Compound	Symmetry	System	experiment	Theory	Remark	Result
SrCaPt2Zn	Imm2	-	-	DFT (LDA)	-	D(E) averaged from about 0.2 eV below to about 0.2 eV above EF 0.419 states/eV per atom
AuSbAs	P3m1	-	-	DFT-HSE06	without LO-TO splitting	highest-frequency Γ mode without LO–TO splitting 135 cm-1
SrCaAuBi	No. 216	-	-	BEEF-vdW	-	min. optical phonon freq. at Γ (imag. as negative) 40.87 cm-1
KAgF2	No. 166	-	-	DFT-r2SCAN	-	ΔHf -2.0 eV/atom
roquesite (CuInS2)	-	+3% isotropic strain within the (001) plane	unstrained CuInS2 (chalcopyrite, I-42d): band gap = 1.53 eV	DFT-r2SCAN	-	theoretical Eg 0.2 eV
Mg2Cd2ZnTe5	R3m	+1.12% shear strain between [0001] and [1-100]	-	DFT-PBEsol	doubtful	⟨ε∞⟩ 7.508; direction-averaged n(0) 2.740
Na2ZnCl4	No. 65	-	-	PET-OMat-S+D3(BJ) (machine-learned potential)	-	volume 23 Å³ per atom
CuF3	No. 167	+2.4% biaxial strain parallel to (10-10), zero out-of-plane strain	-	WC	doubtful: the pseudopotential, basis or grid may have caused an error	min. optical phonon freq. at Γ (imag. as negative) 128.3 cm-1
NbWIr6	P-6m2	-	-	DFT-r2SCAN	-	ΔHf -0.5 eV/atom
Cs2SnCl4I2	No. 139	-	-	PET-OMat-S+D3(BJ) (machine-learned potential)	-	compression modulus 12 GPa
InGa2AlN2As2	Pm	-	-	r2SCAN+SOC	-	D(E) averaged from about 0.2 eV below to about 0.2 eV above EF 0.120 states/eV per atom
Pt7Sn	No. 225	-	-	WC	-	D(E) averaged from about 0.2 eV below to about 0.2 eV above EF 1.118 states/eV per atom
BeCd2S3	No. 119	-	-	DFT-r2SCAN	without LO-TO splitting	highest-frequency Γ mode without LO–TO splitting 521 cm-1
Ta2IrCo3	No. 166	-	-	r2SCAN+rVV10	doubtful: the cells may be in different spin or electronic states, so their differences needn't come from the stated change	volume 14 Å³ per atom
NaCaAs	No. 216	-	-	PBEsol on HSE06 bands + SOC	-	isotropic average of the electron mobility at T = 300 K 296.5 cm2/V·s
Cs2BaSn2Te4	No. 12	-	-	r2SCAN+SOC	-	electron effective mass m* 0.27 mₑ
Hg3Zn3SeS3Te2	No. 8	-	-	DFT (LDA)	doubtful: it includes the strain energy of another functional's geometry	mixing energy relative to Hg3Zn3Se4Te2 and Hg3Zn3S4Te2 in the Cm structure 0.051 meV/atom
Ga3Al5	No. 65	-	-	SCAN	-	theoretical Eg 0.0 eV
Th2N2BrCl	No. 99	-	-	DFT-r2SCAN	-	⟨ε∞⟩ 5.543; direction-averaged n(0) 2.354; refractive index difference ne − no -0.190
MgTiO3	No. 36	-	MgTiO3 (geikielite, R-3): formation enthalpy = -1572.6 kJ/mol (298.15 K)	MACE-MPA-0 (machine-learned potential)	-	ΔHf -3.0 eV/atom
MgPb2Sn2S5	No. 44	constrained to the MgPb2Sn2Se5 lattice	-	MACE-MPA-0 (machine-learned potential)	doubtful: the cells may differ in a second way, such as a distortion that only some of them made, so their differences needn't come from the stated change; without LO-TO splitting	highest-frequency Γ mode without LO–TO splitting 264 cm-1
BeZnSe2	Pmn21	-	-	PBEsol+D3	-	volume 19 Å³ per atom
YInAl2N4	No. 82	+3% isotropic strain within the (001) plane	-	TPSS	-	theoretical Eg^dir 1.898 eV
Mg2Zn3O5	R-3m	-	-	DFT-PBEsol	-	ΔHf -2.0 eV/atom